r²SCAN predicts that eta-Nb₃Ni₂Si (331) (non-spin-polarized) has a surface energy of 2.69 J/m².